Computed values

MgAl6O10 in Cm was studied in DFT (r2SCAN), where its largest longitudinal e equals 0.09 C/m², its largest longitudinal d equals 0.3 pC/N, its largest shear d equals 0.5 pC/N, its size of hydrostatic d equals 0.2 pC/N, its largest longitudinal g equals 3.4 mV m/N and its largest thickness coupling k2 equals 0.0 %.
Positive charge carriers (holes) in SrCaS₂ (strontium calcium sulfide) in R-3m was studied in r2SCAN+SOC, where its highest power factor over relaxation time (with a coefficient of at least 100 microvolt per K, 300 K) equals 9.5 ×10¹⁰ W/(m K² s).